First-principles data

* Ruddlesden-Popper Sr5Ti4O13 with 1 Hf for Ti in 2 formula units, stress-free, space group C2: HSE06 on r²SCAN+rVV10 geometries (remark: not checked against measurements) computed energy gap 3.38 eV
* P21/c-phase HfO2 doped with calcium (3.12% of cations), with oxygen vacancies on 1.56% of oxygen sites for charge compensation and on another 3.12% without compensation, stress-free, one quasi-random Hf31CaO61 cell: r2SCAN (remark: not checked against measurements; a structure wasn't relaxed in its final electronic state) computed energy gap (counting any defect levels) 0.46 eV
* monoclinic HfO2 (P21/c) alloyed with Ba and Mo at 6.25% and 6.25% of the metal sites, respectively, stress-free, one quasi-random Hf28Ba2Mo2O64 cell: HSE06 on r²SCAN+rVV10 geometries (remark: not checked against measurements) computed energy gap (counting any defect levels) 3.13 eV
* Ba5Zr4O13 (Ccce): HSE06 on r²SCAN+rVV10 geometries (remark: its symmetry isn't settled) computed energy gap 4.72 eV
* nonpolar layered hexagonal Al0.67Sc0.33N with its layers held flat and zinc substituting for 8.33% of the cations and oxygen for 8.33% of the anions, stress-free, one quasi-random Al28Sc16Zn4N44O4 cell: HSE06 on r²SCAN+rVV10 geometries (remark: this method missed its lab check) computed energy gap (counting any defect levels) 2.80 eV
* AbbA CbbC stacking of GaSe-type In2SSe (S-In-In-Se from the bottom) on GaSe-type In2SSe (Se-In-In-S from the bottom), sites lettered from the bottom, anions in capitals: rev-vdW-DF2 with spin-orbit coupling (remark: not checked against measurements) computed energy gap 1.08 eV
* wurtzite ZnO with germanium substituted on 2.08% of cation sites and a compensating cation-vacancy concentration of 2.08% of cation sites, stress-free, one quasi-random Zn46GeO48 cell, lowest unconstrained path found for polarization reversal in 48 formula units: HSE06 on r²SCAN+rVV10 geometries computed energy gap (at the transition state) 2.46 eV
* Ca/Ge co-substituted GaN in the layered hexagonal phase, kept flat, with cation-site fractions of 12.5% and 12.5%, respectively, stress-free, one quasi-random Ga36Ca6Ge6N48 cell: HSE06 on r²SCAN+rVV10 geometries (remark: this method missed its lab check) computed energy gap (counting any defect levels) 2.16 eV
* o-ZrO2 (Pca2_1) anion-doped with S on 1.56% of the anion sublattice, stress-free, Zr32O63S cell: HSE06 on r²SCAN+rVV10 geometries (remark: not checked against measurements) computed energy gap (counting any defect levels) 4.49 eV
* perovskite BaZrO3:C (1 C_Zr per 8 f.u.), stress-free, space group Cm: PBEsol (remark: not checked against measurements) computed energy gap 3.40 eV
* ZrO2, polar orthorhombic Pca21 structure, O sublattice 3.12% vacant with no charge compensation, (111) film at +2% biaxial strain, Zr32O62 cell, uniform polarization reversal through the tetragonal structure: HSE06 on r²SCAN+rVV10 geometries computed energy gap (at the transition state) 1.95 eV
* wurtzite ZnO with scandium substituted on 12.5% of cation sites and a compensating cation-vacancy concentration of 6.25% of cation sites, stress-free, one quasi-random Zn39Sc6O48 cell: r²SCAN+rVV10 (remark: the same calculation in HSE06 missed its lab check) computed energy gap (counting any defect levels) 1.65 eV
* vacancy-compensated Sr-doped Pca2₁ ZrO2, Sr on 6.25% of cation sites and vacancies on 3.12% of O sites, (111) film at -2% biaxial strain, one quasi-random Zr30Sr2O62 cell, uniform polarization reversal with oxygen crossing the cation planes, through Pbcm: HSE06 on r²SCAN+rVV10 geometries computed energy gap (at the transition state) 4.88 eV
* anion-substituted t-phase HfO2 (P42/nmc) with 3.12% N and 3.12% H on anion sites, stress-free, Hf32O60N2H2 cell: HSE06 (remark: not checked against measurements; the tetragonal cell is distorted, and is tetragonal only on average) computed energy gap (counting any defect levels) 5.39 eV
* rock salt-type AlN:Mg,Ge (4.17% Mg, 4.17% Ge, relative to all cations), stress-free, one quasi-random Al44Mg2Ge2N48 cell: HSE06 on r²SCAN+rVV10 geometries (remark: this method missed its lab check) computed energy gap (counting any defect levels) 4.45 eV
* La,Sc-codoped t-ZrO2 (P42/nmc) with 6.25% La and 6.25% Sc on the cation sublattice and 3.12% of O sites vacant for charge compensation, stress-free, one quasi-random Zr28La2Sc2O62 cell: r²SCAN+rVV10 (remark: not checked against measurements; the tetragonal cell is distorted, and is tetragonal only on average) computed energy gap (counting any defect levels) 4.35 eV
* tetragonal (P42/nmc) Hf0.5Zr0.5O2:Zn with Zn at a cation-site fraction of 3.12% and compensating V_O at an O-site fraction of 1.56%, clamped to the polar phase's (111) plane at +2% biaxial strain, in its own lowest orientation, one quasi-random Zr16Hf15ZnO63 cell: HSE06 on r²SCAN+rVV10 geometries (remark: not checked against measurements; the tetragonal cell is distorted, and is tetragonal only on average) computed energy gap (counting any defect levels) 5.70 eV
* bilayer of MoSiGeN4 (N-Si-N-Mo-N-Ge-N from the bottom) on MoSiGeN4 (N-Ge-N-Mo-N-Si-N from the bottom) in AbBcBbA BaAcAaB stacking, sites lettered from the bottom, anions in capitals: HSE06 on r²SCAN+rVV10 geometries (remark: not checked against measurements) computed energy gap 1.85 eV
* rock salt-type GaN:Ca,Sn (4.17% Ca, 4.17% Sn, relative to all cations), stress-free, one quasi-random Ga44Ca2Sn2N48 cell: PBEsol (remark: the same calculation in HSE06 missed its lab check) computed energy gap (counting any defect levels) 0.33 eV
* lanthanum- and gadolinium-doped Pca2_1 Hf0.5Zr0.5O2 with the two dopants on 6.25% and 6.25% of the cation sites respectively and 3.12% of the O sites vacant for charge compensation, stress-free, one quasi-random Hf14Zr14La2Gd2O62 cell: HSE06 (remark: not checked against measurements; 4f levels left out) computed energy gap (counting any defect levels) 5.36 eV
* zinc blende ZnO doped with Sn on 2.08% of cation sites, charge-compensated by cation vacancies on 2.08% of cation sites, stress-free, one quasi-random Zn46SnO48 cell: HSE06 on r²SCAN+rVV10 geometries (remark: this method missed its lab check) computed energy gap (counting any defect levels) 2.12 eV
* monoclinic (P21/c) ZrO2 with Pr on 6.25% of the cation sites and compensating vacancies on 1.56% of the O sites, stress-free, one quasi-random Zr30Pr2O63 cell: HSE06 on r²SCAN+rVV10 geometries (remark: not checked against measurements; 4f levels left out) computed energy gap (counting any defect levels) 4.95 eV
* polar orthorhombic (Pca21) Hf0.5Zr0.5O2 with Sc on 9.38% of the cation sites and P on 9.38% of the cation sites, stress-free, one quasi-random Hf13Zr13Sc3P3O64 cell: HSE06 on r²SCAN+rVV10 geometries (remark: not checked against measurements) computed energy gap (counting any defect levels) 5.43 eV
* polar orthorhombic (Pca21) HfO2 with Li on 6.25% of the cation sites and compensating vacancies on 4.69% of the O sites, stress-free, one quasi-random Hf30Li2O61 cell, lowest unconstrained path found for polarization reversal in 32 formula units: HSE06 on r²SCAN+rVV10 geometries computed energy gap (at the transition state) 5.86 eV
* (Mg, Si)-codoped w-AlN with Mg on 8.33% and Si on 8.33% of cation sites, (0001) film at -2% biaxial strain, one quasi-random Al40Mg4Si4N48 cell, lowest unconstrained path found for polarization reversal in 48 formula units: HSE06 on r²SCAN+rVV10 geometries computed energy gap (at the transition state) 4.73 eV
* polar orthorhombic (Pca21) HfO2 with Ce on 6.25% of the cation sites, (001) film at +3% biaxial strain, one quasi-random Hf30Ce2O64 cell, uniform polarization reversal with oxygen crossing the cation planes, through Pbcm: HSE06 on r²SCAN+rVV10 geometries computed energy gap (at the transition state) 3.34 eV
* rutile-structured TiO2 with Ti-site co-substitution of 1 B and 1 Ta per 16-f.u. supercell, lowest arrangement found, stress-free, space group P1: r²SCAN+rVV10 (remark: not checked against measurements; the rutile cell can't hold a distortion that may lower it) computed energy gap 2.34 eV
* non-polar orthorhombic (Pbcn) HfO2 with La on 6.25% of the cation sites and compensating vacancies on 1.56% of the O sites, clamped to the polar phase's (111) plane at +2% biaxial strain, in its own lowest orientation, one quasi-random Hf30La2O63 cell: HSE06 on r²SCAN+rVV10 geometries (remark: not checked against measurements) computed energy gap (counting any defect levels) 5.01 eV
* SrZrO3 perovskite, 2 K_Sr + 1 V_O per 8 f.u., lowest arrangement found, stress-free, space group Pm: DD-PBE0 on r²SCAN+rVV10 geometries (remark: not checked against measurements) computed energy gap 4.79 eV
* vacancy-compensated Y-doped Pca2₁ Hf0.5Zr0.5O2, Y on 12.5% of cation sites and vacancies on 3.12% of O sites, (001) film at -2% biaxial strain, one quasi-random Hf14Zr14Y4O62 cell, lowest unconstrained path found for polarization reversal in 32 formula units: HSE06 on r²SCAN+rVV10 geometries computed energy gap (at the transition state) 5.21 eV
* freestanding (001)-oriented antipolar Pbca ZrO2 thin film with a thickness of 2 cation layers, indexed on a 10.1 × 5.3 × 5.1 Å cell, bare: one-shot HSE06 on r²SCAN+rVV10 orbitals and geometries (remark: not checked against measurements; the film left that phase as it relaxed, and what it became depends on the search; the k-mesh can miss a band edge) computed energy gap (counting any surface states) 6.18 eV
* nonpolar layered hexagonal AlN with its layers held flat and silicon substituting for 8.33% of the cations and carbon for 8.33% of the anions, stress-free, one quasi-random Al44Si4C4N44 cell: HSE06 on r²SCAN+rVV10 geometries (remark: this method missed its lab check) computed energy gap (counting any defect levels) 4.38 eV